DFT results

When ZnInGaGeN4 [Pm] (on the lattice of ZnInGaSnN4) is calculated with r2SCAN, the mean distance to the nearest neighbour is 1.950 Å and the mean distance from the Ge site to its 4 nearest neighbours is 1.944 Å.